Calculated properties

Within r2SCAN on r2SCAN+rVV10 geometries, a surface Hf atom (bonded to 4 O, and to 2 F of the adsorbate; 0.8 Å below the adsorbate-free surface's top heavy atom) beside reacted BF3 (split into BF2 (on Hf and O) and F (on Hf)) on bare monoclinic HfO2(001) (coverage 0.95 per nm²) (remark: the surface is metastable, as it has a lower form; other products may be lower) is found to have a Bader charge on Hf in the ground state of 2.64 e and a Hf Bader charge (core-hole state, incl. hole charge) of 2.81 e.